hybrid DFT (HSE06) run on HgZn3SeTe3 (R3m), Al_{Hg} defect (site 2 of 2), dopant: Al, 25% finished: calculated energy of the lowest unoccupied state relative to the highest occupied state = 0.000 eV
r2SCAN+D3(BJ)-ATM run on ZrSSe (Pmn21), Te_{S} defect (site 2 of 2), dopant: Te, 25% finished: calculated energy of the lowest unoccupied state relative to the highest occupied state = 0.052 eV
hybrid DFT (HSE06) run on TlMo2O2Cl7 (P-1), Sb_{Mo} defect (5-fold site), substituted fraction x = 1/8 finished: calculated energy of the lowest unoccupied state relative to the highest occupied state = 2.292 eV, total spin magnetic moment of the cell = 7 μ_B, highest spin moment of any atom = 0.897 μ_B
DD-RSH-CAM run on HfTi2O6 (Cm), Vac_{Ti}^× defect (site 2 of 2), 36-atom simulation cell finished: calculated energy of the lowest unoccupied state relative to the highest occupied state = 3.128 eV, total spin magnetic moment of the cell = 4 μ_B, highest spin moment of any atom = 0.849 μ_B
GFN1-xTB (tight binding) run on Si (Ia-3), Na substituting for Si, 1 in 64 finished: calculated energy of the lowest unoccupied state relative to the highest occupied state = 0.000 eV
r2SCAN+D4 run on SbS (P-3m1), Vac_{Sb}^× defect (site 1 of 3), 36-atom simulation cell finished: calculated energy of the lowest unoccupied state relative to the highest occupied state = 0.000 eV
hybrid DFT (HSE06) run on In2NP (Cm), Se substituting for P (site 3 of 3), 1 in 9 finished: calculated energy of the lowest unoccupied state relative to the highest occupied state = 0.000 eV
DFT-PBEsol run on In4P2AsSb (Cm), Si_{As} defect (site 2 of 2), substituted fraction x = 1/4 finished: calculated energy of the lowest unoccupied state relative to the highest occupied state = 0.000 eV
hybrid DFT (HSE06) run on W3MoS2Te6 (Pmm2), Nb substituting for W (site 3 of 3), 1 in 6 finished: calculated energy of the lowest unoccupied state relative to the highest occupied state = 0.000 eV
DD-RSH-CAM run on geikielite (MgTiO3) (R-3), Bi substituting for Ti, 1 in 8 finished: calculated energy of the lowest unoccupied state relative to the highest occupied state = 2.368 eV, total spin magnetic moment of the cell = 1 μ_B, highest spin moment of any atom = 0.208 μ_B
PBE0 run on pyrite-type PbO2, Ir_{Pb} defect, substituted fraction x = 1/8 (remark: doubtful: the moment doesn't fit the electron count, so bands are partly filled on this k-mesh) finished: calculated energy of the lowest unoccupied state relative to the highest occupied state = 0.000 eV, total spin magnetic moment of the cell = 1.25 μ_B, highest spin moment of any atom = 0.790 μ_B
AM05 run on stannite Cu2CdSnS4 (I-42m), Ir substituting for Sn, 1 in 4 finished: calculated energy of the lowest unoccupied state relative to the highest occupied state = 0.000 eV
vdW-DF2 run on Sc2In2Al3N7 (R-3m), P_{N} defect (next to 3 Al and 3 Sc), dopant: P, 14.3% finished: calculated energy of the lowest unoccupied state relative to the highest occupied state = 0.000 eV
PBEsol+SOC run on MgMoN2 (P63/mmc), Cr substituting for Mg, 1 in 8 finished: calculated energy of the lowest unoccupied state relative to the highest occupied state = 0.000 eV
HSE06+D3(BJ) run on AgCrO3F (C2/m), N substituting for O (1-fold site), 16.7% N finished: calculated energy of the lowest unoccupied state relative to the highest occupied state = 1.301 eV, total spin magnetic moment of the cell = 1 μ_B, highest spin moment of any atom = 0.513 μ_B
DFT-PBEsol run on In3Ga4AsSb6 (Cm), Vac_{In}^× defect (site 1 of 3), 42-atom simulation cell finished: calculated energy of the lowest unoccupied state relative to the highest occupied state = 0.000 eV